Computed values

formula & symmetry & observed & method & result \\
\hline
stibnite Sb$_2$S$_3$ & Pnma, No. 62 & formation enthalpy = -36 kcal/mol (298 K) & r²SCAN+D4 & formation enthalpy -0.32 eV/atom \\
tetragonal ZrNiAl$_5$ & P4/mmm, No. 123 & - & PBEsol & net magnetic moment μ 0.00 μ_B/atom \\
CsNa2NbS4 & I-42m & - & GW (G0W0@r²SCAN) & computed energy gap 4.01 eV \\
monoclinic Li$_2$Ge$_3$ON$_4$ & P2$_1$, No. 4 & - & r²SCAN+rVV10 with independent particles and HSE06's gap & IPA optical dielectric constant 4.19; reciprocal dispersive power 34.7; polarization-dependent absorption edge shift 0.40 eV; optical absorption coefficient α at 589 nm 0.00 per μm \\
cubic PdGa & Pm-3m, No. 221 & - & r2SCAN & theoretical density 10.03 g cm⁻³; energy relative to the most stable decomposition products 96 meV per atom; E$_{coh}$ 4.03 eV/atom; total DOS at the Fermi energy 0.32 per eV per atom \\
SnGeTe2 & P4/mmm & - & r2SCAN & modulus of rigidity 36 GPa; Young's modulus E 86 GPa \\
TaAu2 & I4/mmm & - & r2SCAN & theoretical density 18.29 g cm⁻³; energy relative to the most stable decomposition products 15 meV per atom; E$_{coh}$ 4.97 eV/atom; total DOS at the Fermi energy 0.53 per eV per atom \\
cubic MgCdAs & F-43m, No. 216 & - & PBEsol & formation enthalpy -0.12 eV/atom \\